According to LAK on r2SCAN geometries, a Ga atom (bonded to 4 O; 3.10 Å from the defect) at interstitial H (charge +1; as a hydroxyl; nearest metals Zn at 2.4 Å, In at 2.6 Å, In at 2.7 Å, Zn at 2.9 Å and Zn at 3.0 Å) in amorphous InGaZnO4 generated with a cooling rate of 3 K/ps (remark: such values missed their lab check; a learned potential made the glass) has a nuclear quadrupole coupling constant C_Q of ⁷¹Ga of 12.9 MHz.